Relaxed structures from a DFT study of Ni on Zn's site in MgZnSe2 (P-4m2)

They can include metastable forms and reference structures, such as a clean host or a free molecule. Learned potentials proposed many of the starting structures, and made any amorphous part.

A periodic cell (Mg24NiSe48Zn23, charge +1, net moment 3 μB), relaxed in r2SCAN+rVV10:
96
Lattice="0 8.1612 11.6317 8.1612 -12.2419 0 8.1612 12.2419 0" pbc="T T T"
Mg 8.161 4.083 0.002
Mg 12.239 4.084 0.003
Se 8.155 -6.124 1.52
Se 4.091 -2.037 1.52
Se 8.165 -2.044 1.519
Se 12.239 -2.044 1.518
Se 8.148 2.038 1.524
Se 12.253 2.038 1.524
Se 4.089 6.119 1.52
Se 8.165 6.125 1.525
Se 12.239 6.125 1.526
Se 8.15 10.208 1.518
Se 8.233 -10.2 1.592
Se 3.999 2.041 1.599
Zn 6.112 -6.113 2.902
Zn 10.203 -6.095 2.862
Zn 6.134 -2.052 2.903
Zn 10.202 -2.044 2.898
Ni 2.031 2.039 2.923
Zn 6.143 2.041 2.94
Zn 10.201 2.041 2.912
Zn 14.257 2.04 2.941
Zn 6.132 6.13 2.902
Zn 10.202 6.124 2.905
Zn 6.107 10.192 2.9
Zn 10.2 10.173 2.853
Se 2.037 0.059 4.216
Se 2.039 4.018 4.221
Se 6.12 -4.082 4.287
Se 10.202 -4.098 4.283
Se 6.119 -0.007 4.284
Se 10.2 -0.006 4.283
Se 14.281 -0.008 4.284
Se 6.121 4.088 4.286
Se 10.201 4.086 4.29
Se 14.282 4.087 4.286
Se 6.121 8.161 4.285
Se 10.2 8.181 4.286
Mg 8.158 -4.084 5.81
Mg 4.09 0.017 5.81
Mg 8.165 0.002 5.815
Mg 12.233 0.002 5.815
Mg 4.094 4.062 5.816
Mg 8.165 4.083 5.823
Mg 12.237 4.082 5.823
Mg 4.083 8.16 5.81
Mg 8.155 8.164 5.813
Mg 12.243 8.164 5.813
Mg 8.145 12.256 5.814
Mg 8.146 16.302 5.817
Se 8.172 -6.131 7.328
Se 8.16 -2.042 7.331
Se 8.16 2.038 7.34
Se 12.244 2.038 7.34
Se 4.072 6.112 7.327
Se 8.162 6.128 7.341
Se 12.242 6.127 7.34
Se 4.083 10.2 7.332
Se 8.17 10.211 7.329
Se 12.231 10.215 7.326
Se 4.075 2.036 7.351
Se 8.164 14.277 7.351
Zn 6.119 -2.033 8.705
Zn 10.203 -2.039 8.703
Zn 6.13 2.038 8.728
Zn 10.203 2.045 8.714
Zn 2.041 6.112 8.719
Zn 6.119 6.119 8.713
Zn 10.202 6.12 8.722
Zn 14.285 6.119 8.712
Zn 6.122 10.206 8.71
Zn 10.201 10.202 8.724
Zn 6.112 14.278 8.731
Zn 10.2 14.28 8.741
Se 6.126 -0.011 10.114
Se 10.203 -0.005 10.093
Se 2.039 4.083 10.107
Se 6.117 4.082 10.097
Se 10.201 4.078 10.1
Se 14.284 4.082 10.098
Se 2.043 8.165 10.092
Se 6.111 8.17 10.103
Se 10.202 8.163 10.102
Se 14.292 8.172 10.099
Se 6.114 12.231 10.117
Se 10.201 12.237 10.11
Mg 8.179 0.011 11.621
Mg 4.081 4.075 11.622
Mg 8.159 4.086 11.617
Mg 12.241 4.086 11.616
Mg 0.014 8.156 11.618
Mg 4.067 8.156 11.624
Mg 8.16 8.158 11.624
Mg 12.242 8.159 11.625
Mg 4.063 12.249 11.626
Mg 8.157 16.317 11.622

A periodic cell (Mg12NiSe24Zn11, charge +1, net moment 3 μB), relaxed in HSE06:
48
Lattice="-4.0806 -8.1612 -5.8158 4.0806 -8.1612 5.8158 -8.1612 4.0806 5.8158" pbc="T T T"
Zn -6.138 -6.114 -2.86
Ni -2.046 -6.12 -2.901
Se -2.052 -8.103 -1.601
Se -2.045 -4.138 -1.598
Se -2.033 -12.229 -1.513
Se -6.126 -8.174 -1.532
Se -6.13 -4.059 -1.509
Mg -4.106 -8.145 -0.003
Mg -12.216 -4.09 -0.007
Mg -8.176 -4.085 0.008
Mg -4.097 -4.104 0.001
Se -4.071 -10.187 1.503
Se -0.017 -10.189 1.508
Se -8.151 -6.119 1.52
Se -4.074 -6.126 1.522
Se -0.009 -6.123 1.529
Se -4.104 -2.056 1.504
Se -0.029 -2.051 1.501
Se 0.073 -14.277 1.589
Se -8.243 -2.038 1.6
Zn -10.21 -6.157 2.843
Zn -6.112 -10.194 2.895
Zn -2.054 -10.183 2.91
Zn -6.111 -6.13 2.912
Zn -2.047 -6.127 2.927
Zn -2.066 -2.059 2.906
Zn -6.1 -2.046 2.949
Se -6.109 -12.23 4.29
Se -6.114 -8.165 4.296
Se -2.051 -8.167 4.319
Se 2.048 -8.169 4.31
Se -6.124 -4.09 4.298
Se -2.046 -4.084 4.298
Se -6.118 0.005 4.293
Mg -0.004 -8.16 5.824
Mg -8.14 -8.144 5.809
Mg -4.096 -8.145 5.825
Mg -8.154 -4.057 5.809
Mg -4.079 -4.075 5.822
Mg -0.006 -4.072 5.813
Mg -8.148 -0.026 5.809
Mg -4.079 -0.007 5.821
Se -4.058 -6.118 7.346
Se 0.032 -6.113 7.333
Se -4.082 -2.04 7.344
Zn -6.118 -6.082 8.667
Zn -2.01 -6.11 8.729
Zn -6.118 -2.04 8.721

A periodic cell (Mg12NiSe24Zn11, net moment 2 μB), relaxed in HSE06:
48
Lattice="-4.0806 -8.1612 -5.8158 4.0806 -8.1612 5.8158 -8.1612 4.0806 5.8158" pbc="T T T"
Zn -6.19 -6.117 -2.883
Se -2.041 -8.093 -1.581
Se -2.045 -4.148 -1.58
Se -2.043 -12.229 -1.526
Se -6.132 -8.171 -1.52
Se -6.139 -4.068 -1.516
Mg -4.079 -12.233 -0.001
Mg -0.016 -12.243 0.012
Mg -8.155 -8.163 0.024
Mg -4.066 -8.145 -0.033
Mg -8.156 -4.067 0.033
Mg -4.07 -4.104 -0.032
Mg -0.019 0.009 0.012
Se -0.069 -14.278 1.55
Se -4.085 -10.182 1.507
Se -0.014 -10.185 1.505
Se -8.145 -6.119 1.538
Se -4.081 -6.125 1.516
Se 0 -6.121 1.513
Se -4.051 -2.058 1.496
Se 0.008 -2.055 1.5
Se -8.103 -2.035 1.573
Ni -10.211 -2.039 2.777
Zn -6.11 -10.196 2.923
Zn -2.049 -10.192 2.9
Zn 2.021 -10.221 2.909
Zn -10.201 -6.099 2.904
Zn -6.105 -6.13 2.928
Zn -2.039 -6.12 2.903
Zn 2.034 -6.121 2.91
Zn -6.047 -2.047 2.931
Zn -2.022 -2.046 2.898
Se -6.121 -12.228 4.328
Se -6.117 -8.167 4.328
Se -2.046 -8.158 4.298
Se 2.033 -8.171 4.294
Se -6.102 -4.087 4.311
Se -2.038 -4.08 4.294
Se -6.105 -0.001 4.309
Mg -4.067 -8.166 5.843
Mg -0.004 -8.16 5.817
Mg -8.177 -4.065 5.784
Mg -4.067 -4.084 5.835
Mg -8.178 -0.018 5.783
Se -0.037 -6.114 7.336
Se -4.086 -6.121 7.357
Se -4.075 -2.043 7.356
Zn -2.055 -6.112 8.753

A periodic cell (Mg12NiSe24Zn11, charge -1, net moment 1 μB), relaxed in HSE06:
48
Lattice="-4.0806 -8.1612 -5.8158 4.0806 -8.1612 5.8158 -8.1612 4.0806 5.8158" pbc="T T T"
Mg -4.105 -8.128 -5.782
Zn -2.038 -10.157 -2.857
Zn -6.112 -6.126 -2.942
Se -2.04 -4.13 -1.555
Se -2.04 -12.246 -1.522
Se -6.124 -8.164 -1.513
Se -2.037 -8.138 -1.513
Se -6.129 -4.092 -1.524
Mg -0.011 -12.269 0.026
Mg -4.073 -12.242 0.003
Mg -8.161 -8.159 0.011
Mg -4.049 -8.166 -0.024
Mg -0.029 -8.174 -0.017
Mg -4.048 -4.089 -0.039
Mg -0.039 -4.082 -0.029
Mg -8.148 -4.044 0.034
Se -0.017 -14.27 1.531
Se -4.094 -10.201 1.528
Se 0.005 -10.206 1.523
Se -8.162 -6.118 1.531
Se -4.088 -6.123 1.518
Se 0.008 -6.122 1.512
Se -4.06 -2.054 1.513
Se -8.15 -2.029 1.543
Se 0.02 -2.046 1.515
Ni -10.209 -2.063 2.841
Zn -6.12 -10.209 2.936
Zn -2.035 -10.211 2.905
Zn -6.12 -6.121 2.92
Zn -2.036 -6.123 2.893
Zn 2.033 -6.127 2.916
Zn -6.126 -2.049 2.876
Zn -2.017 -2.035 2.898
Zn 2.026 -10.252 2.953
Se -6.129 -12.25 4.324
Se -6.123 -8.161 4.312
Se -2.046 -8.159 4.292
Se 2.035 -8.167 4.298
Se -6.115 -4.081 4.31
Se -2.039 -4.083 4.298
Se -6.12 -0.015 4.307
Mg -4.077 -8.194 5.845
Mg -0.003 -8.166 5.819
Mg -4.08 -4.095 5.829
Se -4.094 -6.13 7.349
Se -0.032 -6.122 7.337
Se -4.077 -2.046 7.347
Zn -2.061 -6.128 8.745

A periodic cell (Mg12NiSe24Zn11, charge +2), relaxed in HSE06:
48
Lattice="-4.0806 -8.1612 -5.8158 4.0806 -8.1612 5.8158 -8.1612 4.0806 5.8158" pbc="T T T"
Zn -6.063 -6.116 -2.846
Se -2.064 -7.95 -1.706
Se -6.056 -4.051 -1.551
Se -1.998 -12.191 -1.502
Se -6.136 -8.158 -1.519
Se -2.169 -4.167 -1.507
Mg -8.138 -4.203 -0.126
Mg -4.068 -12.208 -0.007
Mg -4.111 -8.078 -0.005
Mg 0.002 -8.094 0.006
Mg -12.134 -4.114 -0.024
Mg -0.009 -4.103 0.049
Mg -4.165 -4.057 0.131
Se -0.001 -10.173 1.508
Se -4.036 -10.146 1.469
Se -8.155 -6.142 1.499
Se -8.295 -2.21 1.51
Se -0.053 -2.03 1.532
Se -4.075 -6.115 1.569
Se -0.013 -6.117 1.574
Se -4.149 -1.998 1.566
Se 0.236 -14.299 1.653
Zn -6.097 -10.193 2.836
Zn -10.198 -6.12 2.814
Zn -2.042 -10.156 2.902
Zn -6.131 -6.152 2.91
Ni -10.067 -1.886 2.912
Zn -2.051 -6.121 2.972
Zn -6.15 -2.063 2.987
Zn -2.085 -2.052 2.951
Se -6.087 -12.243 4.215
Se -6.109 -8.195 4.275
Se -2.032 -8.174 4.343
Se 2.091 -8.164 4.338
Se -6.16 -4.114 4.297
Se -2.054 -4.077 4.331
Se -6.185 0.005 4.282
Mg -4.105 -8.181 5.8
Mg -8.092 -8.122 5.81
Mg 0.023 -8.146 5.831
Mg -4.104 -4.11 5.83
Mg -4.121 -0.038 5.804
Se -4.061 -6.175 7.349
Se 0.111 -6.093 7.329
Se -4.089 -2.059 7.329
Zn -6.111 -6.077 8.68
Zn -1.978 -6.136 8.689
Zn -6.1 -2.03 8.726

A periodic cell (Mg12NiSe24Zn11, charge +2, net moment 2 μB), relaxed in HSE06:
48
Lattice="-4.0806 -8.1612 -5.8158 4.0806 -8.1612 5.8158 -8.1612 4.0806 5.8158" pbc="T T T"
Zn -6.109 -6.098 -2.871
Ni -2.039 -6.109 -2.88
Se -2.04 -8.101 -1.599
Se -2.039 -4.128 -1.586
Se -2.012 -12.226 -1.508
Se -6.122 -8.161 -1.525
Se -6.122 -4.049 -1.502
Mg -4.064 -12.225 -0.017
Mg -4.089 -8.132 -0.021
Mg -12.209 -4.076 0.004
Mg -8.174 -4.089 0.001
Mg -4.08 -4.093 -0.009
Se -4.059 -10.175 1.53
Se 0 -10.181 1.516
Se -8.153 -6.124 1.515
Se 0.002 -6.111 1.54
Se -4.1 -2.053 1.533
Se -0.017 -2.038 1.505
Se 0.088 -14.27 1.602
Se -4.068 -6.12 1.552
Se -8.249 -2.058 1.595
Zn -6.122 -10.204 2.872
Zn -2.022 -10.171 2.911
Zn -10.209 -6.16 2.85
Zn -6.127 -6.133 2.899
Zn -2.022 -6.116 2.928
Zn 2.049 -6.115 2.919
Zn -6.127 -2.053 2.93
Zn -2.044 -2.041 2.898
Se -6.108 -12.231 4.279
Se -6.111 -8.175 4.283
Se -2.042 -8.156 4.333
Se 2.063 -8.165 4.309
Se -6.125 -4.097 4.291
Se -2.035 -4.067 4.307
Se -6.116 0 4.283
Mg -4.1 -8.167 5.829
Mg 0.022 -8.158 5.815
Mg -8.128 -8.139 5.825
Mg -4.082 -4.085 5.811
Mg -8.153 -4.044 5.823
Mg -8.143 -0.015 5.819
Mg -4.081 -0.008 5.812
Se -4.053 -6.124 7.337
Se -4.082 -2.045 7.335
Se 0.04 -6.106 7.354
Zn -6.105 -6.075 8.674
Zn -2.014 -6.121 8.712

A periodic cell (Mg12NiSe24Zn11, charge +4), relaxed in HSE06:
48
Lattice="-4.0806 -8.1612 -5.8158 4.0806 -8.1612 5.8158 -8.1612 4.0806 5.8158" pbc="T T T"
Se -4.064 -6.107 -4.029
Zn -6.287 -6.086 -2.745
Se -2.094 -8.047 -1.793
Se -2.029 -4.196 -1.794
Se -6.151 -8.198 -1.571
Se -2.046 -12.241 -1.489
Se -6.151 -4.019 -1.487
Mg -4.154 -8.145 0.009
Mg -4.106 -4.153 -0.005
Mg -12.194 -4.096 0.01
Mg -8.14 -8.187 0.061
Mg -8.175 -4.09 0.068
Se -4.07 -10.177 1.494
Se -0.047 -10.168 1.526
Se -4.063 -6.145 1.518
Se -0.031 -6.133 1.542
Se -4.076 -2.08 1.467
Se -0.049 -2.082 1.482
Se -8.128 -6.122 1.567
Se -8.204 -2.018 1.838
Zn -10.222 -6.275 2.775
Ni -10.216 -2.044 2.825
Zn -6.094 -10.185 2.903
Zn -2.091 -10.153 2.926
Zn -6.071 -6.18 2.942
Zn -2.067 -2.1 2.911
Zn -2.063 -6.15 2.955
Zn -5.923 -2.071 3.047
Se -6.08 -12.193 4.333
Se -6.11 -8.196 4.344
Se -2.063 -8.175 4.345
Se 2.059 -8.156 4.334
Se -6.13 -4.129 4.3
Se -2.073 -4.099 4.284
Se -6.074 0.017 4.275
Mg -0.014 -8.154 5.828
Mg -8.138 -8.117 5.825
Mg -4.092 -8.118 5.845
Mg -4.071 -4.066 5.844
Mg -0.044 -4.052 5.817
Mg -8.167 -4.037 5.797
Mg -8.12 -0.074 5.786
Se 0.017 -6.099 7.328
Se -4.031 -6.112 7.39
Se -4.079 -2.051 7.385
Zn -6.124 -5.966 8.597
Zn -6.13 -2.041 8.703
Zn -1.984 -6.066 8.773

A periodic cell (Mg12NiSe24Zn11, charge +4), relaxed in HSE06:
48
Lattice="-4.0806 -8.1612 -5.8158 4.0806 -8.1612 5.8158 -8.1612 4.0806 5.8158" pbc="T T T"
Mg -4.068 -8.174 -5.787
Zn -6.148 -6.115 -2.856
Ni -2.057 -6.124 -2.903
Se -2.053 -8.105 -1.62
Se -2.053 -4.147 -1.611
Se -2.022 -12.229 -1.502
Se -6.118 -8.19 -1.531
Se -6.144 -4.058 -1.497
Mg -4.077 -12.233 0.004
Mg 0.014 -12.217 0.036
Mg -4.085 -8.146 -0.04
Mg -8.173 -4.089 0.039
Mg -4.08 -4.114 -0.027
Se -4.077 -10.172 1.539
Se -0.03 -10.154 1.534
Se -8.144 -6.146 1.549
Se -4.067 -6.134 1.549
Se -4.105 -2.079 1.522
Se -0.023 -2.09 1.512
Se 0.055 -14.277 1.616
Se 0.005 -6.126 1.558
Se -8.245 -2.04 1.623
Zn -6.108 -10.196 2.917
Zn -2.055 -10.189 2.914
Zn -10.21 -6.173 2.851
Zn -6.108 -6.13 2.917
Zn -2.031 -6.124 2.918
Zn 2.042 -6.119 2.948
Zn -6.101 -2.052 2.936
Zn -2.055 -2.055 2.873
Se -6.123 -12.233 4.315
Se -6.118 -8.162 4.308
Se -2.07 -8.159 4.324
Se 2.031 -8.169 4.324
Se -6.114 -4.092 4.304
Se -2.033 -4.081 4.298
Se -6.102 -0.008 4.3
Mg -0.005 -8.155 5.849
Mg -8.171 -4.053 5.779
Mg -4.078 -4.081 5.816
Mg -8.156 -0.039 5.771
Mg -4.063 -0.017 5.809
Mg -4.105 -8.136 5.875
Se -4.069 -6.096 7.394
Se 0.018 -6.106 7.376
Se -4.08 -2.05 7.393
Zn -6.143 -6.07 8.686
Zn -2.024 -6.11 8.737

A periodic cell (Mg12NiSe24Zn11, charge -2), relaxed in HSE06:
48
Lattice="-4.0806 -8.1612 -5.8158 4.0806 -8.1612 5.8158 -8.1612 4.0806 5.8158" pbc="T T T"
Mg -4.099 -8.088 -5.746
Zn -6.069 -6.113 -2.989
Ni -2.05 -6.12 -2.923
Zn -2.049 -10.134 -2.834
Se -2.051 -8.076 -1.595
Se -2.053 -4.161 -1.6
Se -2.037 -12.249 -1.52
Se -6.13 -8.156 -1.532
Se -6.153 -4.09 -1.525
Mg -4.021 -8.154 -0.072
Mg -0.08 -8.167 -0.072
Mg -4.029 -4.078 -0.083
Mg -0.086 -4.069 -0.071
Mg -0.012 -12.307 0.067
Mg -8.171 -4.014 0.054
Se -4.103 -10.191 1.51
Se -0.007 -10.184 1.505
Se -8.174 -6.124 1.515
Se -4.096 -6.116 1.496
Se -0.006 -6.118 1.489
Se -4.073 -2.051 1.502
Se 0.017 -2.052 1.504
Se 0.07 -14.277 1.591
Se -8.256 -2.043 1.581
Zn -6.191 -2.037 2.805
Zn -6.131 -10.204 2.929
Zn -2.039 -10.219 2.896
Zn -6.133 -6.115 2.898
Zn -2.048 -6.128 2.872
Zn 2.017 -6.12 2.901
Zn -2.021 -2.024 2.876
Zn 2.011 -10.263 2.982
Se -6.144 -12.244 4.312
Se -6.138 -8.155 4.303
Se -2.069 -8.158 4.286
Se 2.038 -8.148 4.296
Se -6.129 -4.07 4.281
Se -2.044 -4.082 4.28
Se -6.135 -0.013 4.288
Mg -0.014 -8.162 5.806
Mg -4.098 -4.093 5.801
Mg 0.001 -4.086 5.813
Mg -4.091 0.013 5.798
Mg -4.102 -8.232 5.874
Se -4.114 -6.118 7.329
Se -0.045 -6.122 7.338
Se -4.088 -2.041 7.325
Zn -2.088 -6.123 8.735

A periodic cell (Mg12NiSe24Zn11, charge +2, net moment 4 μB), relaxed in HSE06:
48
Lattice="-4.0806 -8.1612 -5.8158 4.0806 -8.1612 5.8158 -8.1612 4.0806 5.8158" pbc="T T T"
Zn -6.112 -6.114 -2.878
Ni -2.047 -6.12 -2.881
Se -2.046 -8.114 -1.593
Se -2.036 -4.128 -1.589
Se -2.026 -12.23 -1.515
Se -6.137 -8.172 -1.522
Se -6.132 -4.059 -1.5
Mg -4.072 -12.232 -0.02
Mg -4.097 -8.142 -0.023
Mg -12.216 -4.093 -0.004
Mg -8.182 -4.088 0.003
Mg -4.082 -4.104 -0.013
Se -4.069 -10.182 1.524
Se -0.01 -10.186 1.51
Se -8.158 -6.122 1.519
Se -4.078 -6.127 1.548
Se -0.008 -6.123 1.535
Se -4.11 -2.058 1.529
Se -0.029 -2.054 1.502
Se 0.086 -14.278 1.586
Se -8.254 -2.039 1.593
Zn -10.218 -6.162 2.847
Zn -6.126 -10.193 2.877
Zn -2.033 -10.186 2.896
Zn -6.131 -6.128 2.904
Zn -2.032 -6.126 2.915
Zn 2.035 -6.121 2.912
Zn -2.054 -2.055 2.892
Zn -6.125 -2.046 2.939
Se -6.11 -12.225 4.282
Se -6.118 -8.17 4.288
Se -2.048 -8.17 4.329
Se 2.059 -8.169 4.308
Se -6.126 -4.092 4.294
Se -2.052 -4.081 4.307
Se -6.118 0.006 4.287
Mg 0.018 -8.16 5.81
Mg -8.146 -8.142 5.814
Mg -4.103 -8.145 5.821
Mg -8.158 -4.056 5.816
Mg -4.092 -4.077 5.821
Mg -8.146 -0.027 5.815
Mg -4.092 -0.007 5.82
Se -4.059 -6.117 7.345
Se -4.09 -2.04 7.343
Se 0.035 -6.11 7.357
Zn -6.118 -6.078 8.673
Zn -2.02 -6.112 8.719

A periodic cell (Mg12NiSe24Zn11, charge +4, net moment 2 μB), relaxed in HSE06:
48
Lattice="-4.0806 -8.1612 -5.8158 4.0806 -8.1612 5.8158 -8.1612 4.0806 5.8158" pbc="T T T"
Zn -6.109 -6.111 -2.861
Ni -2.046 -6.125 -2.881
Se -2.063 -8.11 -1.608
Se -2.03 -4.138 -1.611
Se -2.025 -12.223 -1.522
Se -6.134 -8.177 -1.54
Se -6.12 -4.057 -1.504
Mg -4.071 -12.223 -0.016
Mg -4.102 -8.141 -0.013
Mg -0.024 -8.144 -0.005
Mg -12.21 -4.085 0.006
Mg -8.169 -4.076 0.001
Mg -4.061 -4.11 -0.015
Se -4.063 -10.179 1.531
Se -0.007 -10.175 1.522
Se -8.165 -6.121 1.517
Se -4.118 -2.072 1.527
Se -0.039 -2.075 1.512
Se 0.091 -14.272 1.6
Se -4.074 -6.131 1.557
Se -0.001 -6.129 1.552
Se -8.271 -2.034 1.591
Zn -6.118 -10.18 2.877
Zn -2.033 -10.189 2.903
Zn -10.21 -6.156 2.851
Zn -6.127 -6.132 2.9
Zn -2.028 -6.129 2.924
Zn 2.043 -6.117 2.938
Zn -6.13 -2.058 2.932
Zn -2.068 -2.056 2.895
Se -6.114 -12.226 4.274
Se -6.129 -8.165 4.285
Se -2.047 -8.173 4.325
Se 2.055 -8.175 4.311
Se -6.158 -4.092 4.279
Se -2.053 -4.089 4.298
Se -6.112 0.008 4.256
Mg 0.02 -8.158 5.832
Mg -8.15 -8.139 5.824
Mg -4.109 -8.143 5.825
Mg -4.114 -4.08 5.801
Mg -8.134 -0.033 5.802
Mg -4.082 -0.007 5.817
Se -4.055 -6.113 7.351
Se 0.055 -6.102 7.354
Se -4.096 -2.055 7.36
Zn -6.114 -6.072 8.673
Zn -2.001 -6.098 8.698

A periodic cell (Mg12NiSe24Zn11, charge +4), relaxed in DD-RSH-CAM:
48
Lattice="-4.0806 -8.1612 -5.8158 4.0806 -8.1612 5.8158 -8.1612 4.0806 5.8158" pbc="T T T"
Zn -6.208 -6.093 -2.872
Se -2.045 -8.088 -1.616
Se -2.047 -4.12 -1.627
Se -2.05 -12.221 -1.473
Se -6.134 -8.184 -1.51
Se -6.134 -4.048 -1.486
Mg -4.073 -8.15 -0.065
Mg -4.058 -4.112 -0.059
Mg -0.018 -16.295 -0.004
Mg -0.012 -12.196 0.027
Mg -8.138 -8.196 0.034
Mg -8.138 -4.095 0.044
Se -4.099 -10.171 1.537
Se -0.038 -10.13 1.518
Se -4.091 -6.138 1.535
Se -0.023 -6.096 1.538
Se -4.034 -2.078 1.504
Se 0.004 -2.064 1.498
Se -0.08 -14.266 1.591
Se -8.132 -6.145 1.575
Se -8.084 -2.048 1.635
Ni -10.211 -2.031 2.749
Zn -6.119 -10.218 2.937
Zn -2.063 -10.177 2.894
Zn 1.995 -10.147 2.874
Zn -6.102 -6.166 2.946
Zn -10.208 -6.141 2.859
Zn -2.063 -6.124 2.896
Zn 2.008 -6.099 2.904
Zn -6.002 -2.09 2.942
Zn -2.013 -2.053 2.881
Se -2.053 -8.151 4.34
Se 2.022 -8.149 4.328
Se -2.046 -4.086 4.327
Se -6.083 -0.032 4.342
Se -6.103 -12.25 4.374
Se -6.11 -8.194 4.383
Se -6.085 -4.112 4.353
Mg -8.181 -0.027 5.734
Mg -0.008 -8.152 5.819
Mg -0.014 -4.074 5.824
Mg -8.179 -4.04 5.754
Mg -4.061 -8.173 5.863
Mg -4.062 -4.105 5.86
Se -4.082 -6.136 7.399
Se -0.049 -6.119 7.372
Se -4.082 -2.063 7.407
Zn -2.06 -6.137 8.773

A periodic cell (Mg12NiSe24Zn11, charge +4), relaxed in DD-RSH-CAM:
48
Lattice="-4.0806 -8.1612 -5.8158 4.0806 -8.1612 5.8158 -8.1612 4.0806 5.8158" pbc="T T T"
Zn -6.187 -6.12 -2.892
Se -2.055 -12.229 -1.483
Se -6.146 -8.182 -1.494
Se -2.064 -8.117 -1.542
Se -6.129 -4.071 -1.496
Se -2.053 -4.127 -1.533
Mg -4.084 -12.229 0.021
Mg -0.01 -12.217 0.02
Mg -8.161 -8.179 0.033
Mg -4.086 -8.158 -0.021
Mg -0.014 -8.121 -0.017
Mg -8.136 -4.087 0.031
Mg -4.078 -4.105 -0.022
Se -0.087 -14.291 1.535
Se -4.098 -10.18 1.541
Se -0.03 -10.178 1.524
Se -4.081 -6.138 1.538
Se -0.004 -6.118 1.536
Se -4.035 -2.07 1.514
Se 0.018 -2.066 1.521
Se -8.14 -6.146 1.553
Se -8.075 -2.054 1.551
Ni -10.193 -2.022 2.773
Zn -6.123 -10.2 2.914
Zn -2.061 -10.19 2.886
Zn 2.007 -10.177 2.884
Zn -10.192 -6.115 2.884
Zn -6.105 -6.14 2.911
Zn -2.046 -6.116 2.879
Zn 2.019 -6.1 2.905
Zn -2.009 -2.05 2.884
Zn -6.022 -2.046 2.917
Se 2.027 -8.173 4.33
Se -2.035 -8.149 4.332
Se -6.122 -4.101 4.324
Se -2.052 -4.087 4.334
Se -6.111 -0.015 4.327
Se -6.111 -12.243 4.362
Se -6.114 -8.181 4.365
Mg -4.051 -8.152 5.847
Mg 0.002 -8.155 5.836
Mg 4.067 -8.158 5.821
Mg -4.077 -4.08 5.85
Mg -8.172 0 5.784
Se -4.097 -6.13 7.38
Se -0.04 -6.113 7.357
Se -4.088 -2.064 7.39
Zn -2.052 -6.114 8.745

A periodic cell (Mg12NiSe24Zn11, charge +2), relaxed in DD-RSH-CAM:
48
Lattice="-4.0806 -8.1612 -5.8158 4.0806 -8.1612 5.8158 -8.1612 4.0806 5.8158" pbc="T T T"
Zn -6.084 -6.126 -2.892
Se -2.044 -8.09 -1.571
Se -2.01 -12.202 -1.504
Se -6.131 -8.154 -1.509
Se -6.087 -4.08 -1.544
Se -2.111 -4.034 -1.476
Mg -8.15 -4.148 -0.072
Mg -4.064 -12.22 0
Mg -4.076 -8.121 -0.001
Mg -0.008 -8.111 0.007
Mg -0.027 -4.058 0.027
Mg -4.136 -4.076 0.085
Se -4.053 -10.178 1.484
Se 0.013 -10.171 1.508
Se -8.163 -6.145 1.5
Se -4.083 -6.127 1.537
Se -0.017 -6.087 1.537
Se -8.162 -2.131 1.491
Se -4.097 -2.03 1.545
Se -0.023 -2.001 1.527
Se 0.093 -14.273 1.561
Zn -6.102 -10.212 2.863
Zn -2.036 -10.178 2.909
Zn -6.129 -6.152 2.913
Zn -10.201 -6.098 2.852
Zn -6.124 -2.069 2.946
Zn -2.063 -2.047 2.945
Ni -10.116 -1.933 2.919
Zn -2.057 -6.123 2.953
Se -6.105 -12.258 4.255
Se -6.098 -8.197 4.302
Se -2.011 -8.17 4.323
Se 2.07 -8.13 4.322
Se -6.139 -4.107 4.316
Se -2.04 -4.079 4.329
Se -6.174 -0.009 4.292
Mg -8.106 -12.219 5.795
Mg -4.065 -8.204 5.802
Mg 0.02 -8.168 5.831
Mg -8.117 -8.132 5.803
Mg -4.085 -4.111 5.827
Mg -4.109 -0.034 5.802
Se -4.079 -6.164 7.325
Se 0.051 -6.117 7.314
Se -4.093 -2.054 7.319
Zn -6.104 -6.064 8.721
Zn -2.005 -6.144 8.699
Zn -6.114 -2.019 8.716

A periodic cell (Mg12NiSe24Zn11, charge +2), relaxed in DD-RSH-CAM:
48
Lattice="-4.0806 -8.1612 -5.8158 4.0806 -8.1612 5.8158 -8.1612 4.0806 5.8158" pbc="T T T"
Zn -6.086 -6.123 -2.935
Se -2.027 -12.219 -1.504
Se -6.114 -8.147 -1.494
Se -2.03 -8.133 -1.522
Se -6.102 -4.083 -1.515
Se -2.049 -4.001 -1.446
Mg -4.066 -12.237 -0.008
Mg -4.066 -8.145 -0.018
Mg -0.006 -8.145 -0.002
Mg -8.159 -4.112 -0.046
Mg -4.103 -4.07 0.029
Mg 0.009 -4.051 0.024
Se 0.045 -14.281 1.527
Se -4.063 -10.19 1.515
Se 0.009 -10.196 1.517
Se -8.159 -6.131 1.515
Se -4.076 -6.123 1.538
Se -0.003 -6.104 1.526
Se -8.17 -2.09 1.51
Se -4.081 -2.027 1.549
Se -0.001 -2.002 1.536
Zn -6.115 -10.209 2.873
Zn -2.027 -10.193 2.896
Zn -10.199 -6.099 2.885
Zn -6.126 -6.137 2.902
Zn -2.035 -6.114 2.916
Zn -6.136 -2.061 2.9
Ni -10.173 -1.96 2.935
Zn -2.038 -2.034 2.918
Se -6.115 -12.255 4.281
Se -6.113 -8.183 4.309
Se -2.023 -8.163 4.32
Se 2.054 -8.132 4.314
Se -6.124 -4.098 4.32
Se -2.034 -4.075 4.328
Se -6.136 -0.012 4.31
Mg -8.136 -12.224 5.796
Mg -8.148 -8.158 5.81
Mg -4.069 -8.196 5.802
Mg 0.018 -8.164 5.813
Mg -4.082 -4.102 5.813
Mg -4.09 -0.014 5.794
Se -4.079 -6.152 7.329
Se 0.021 -6.12 7.337
Se -4.082 -2.047 7.328
Zn -6.116 -6.078 8.704
Zn -2.031 -6.146 8.694
Zn -6.121 -2.017 8.707
